First-principles data

Crystal & System & Method & Remark & Infrared intensity (per cell, summed over both in-plane directions) [km/mol] \\
\hline
Si(110) covered with hydrogen except at the reacting site & band of the Si-H stretch of SiH3 bonded to Si (2 modes per cell) at the reacting site after the step Si2H6(g) → Si2H5* + H* (at two bonded surface atoms (bare Si and bare Si)), cell covering 1.3 square nanometres & PBEsol & not checked against measurements; the product may have lower forms; rough, from few k-points & 120 \\